| Crystal | Symmetry | Method | Remark | Mixing energy relative to AgTe3 and AgSe3 in the Im-3m structure [meV per atom] |
|---|---|---|---|---|
| AgTe2Se | I4/mmm | revPBE+D3(BJ) | doubtful: the cell and its end members may not have kept one structure | -20.43 |